Calculated properties

Within RPBE, vacancy-mediated diffusion of substitutional Ru paired with a vacancy on the Al sublattice along the Σ3 (112)[1-10] symmetric tilt boundary of CsCl-type RhAl (remark: not checked against measurements; the defect's lowest form includes an antisite, and might come apart; a path might leave an antisite behind) is found to have a migration barrier along [1-10] of 2.41 eV.

Within r²SCAN, antimony hopping between interstitial positions in V<sub>2</sub>AlC (P6<sub>3</sub>/mmc) (remark: not checked against measurements) is found to have an in-plane migration barrier, (001) plane of 1.55 eV, an upper bound on the migration barrier for three-dimensional diffusion of 7.66 eV, a formation energy of the highest transition state for Sb migration, referenced to bulk Sb of 6.04 eV, an energy cost of the true interstitial over the most stable form, where it replaces a host atom on its site of 1.56 eV and a migration barrier for purely interstitial diffusion, without occupying a host lattice site of 5.54 eV.

Within GGA-PBEsol, diffusion of the pair of substitutional W and a vacancy on Ta sites along the (11-21) twin boundary in WC-type TaN (remark: not checked against measurements) is found to have a migration barrier along [1-100] of 2.72 eV and a migration barrier along [11-2-6] of 2.29 eV.

Within PBEsol on r2SCAN geometries, Cr migration by the vacancy mechanism in W (Pm-3n) (on W's site, paired with a vacancy of W) (remark: not checked against measurements) is found to have a migration energy along [100] of 2.68 eV, an upper bound on the migration barrier for three-dimensional diffusion of 2.68 eV, an energy of the highest solute–vacancy exchange transition state above the lowest-energy solute–vacancy pair of 2.68 eV and a solute–vacancy binding energy (positive = attractive) of -0.04 eV.

Within r²SCAN, bromine hopping between interstitial positions in anatase (TiO<sub>2</sub>) (path: the lowest for long-range travel, charge +1) (remark: not checked against measurements) is found to have a migration barrier of 1.09 eV, a ΔV<sub>m</sub> (> 0 if the migration barrier rises under compression) of 1.5 Å3, a rate of change of the diffusion barrier with equibiaxial tensile strain in the (001) plane of -110 meV/%, a smallest signed change in migration barrier per unit tensile strain over all orientations, uniaxial stress along [100] of -190 meV/% and a highest change in migration barrier per unit tensile strain over all orientations, uniaxial stress along [100] of 101 meV/%.

diffusion of the pair of substitutional Al and a vacancy on Si sites along the (113) twin boundary in C54 TiSi2 (axis convention a < b < c (shortest to longest)) was studied in r²SCAN (remark: not checked against measurements; may depend on the cell's width), where its migration barrier along [1-10] equals 1.13 eV, its migration barrier in the plane, perpendicular to [1-10] equals 2.16 eV, its migration barrier along the easiest direction, referenced to bulk equals 0.37 eV and its migration barrier in the easiest direction minus the bulk's, plus the segregation energy equals -2.01 eV.

Au migration by the vacancy mechanism in OsAl (Pm-3m) (on Al's site, paired with a vacancy of Al) was studied in PBEsol on r2SCAN geometries (remark: not checked against measurements; a lower, disordered structure isn't counted; an upper bound; activation energies built on it missed their lab check), where its E<sub>m</sub> (3D) equals 4.33 eV and its energy of the highest solute–vacancy exchange transition state above the lowest-energy solute–vacancy pair equals 1.12 eV.